DFT results

We ran PBEsol on the Ti3Sn(100) surface in I4/mmm (t_film = 6.0 Å) and found that its workfunction is 4.11 eV. We ran HSE06 on tantalum incorporated on the manganese sublattice in L10 PtMn (1 out of 16) (remark: doubtful: it includes the strain energy of another functional's geometry) and found that its substitution energy E_sub is 0.08 eV.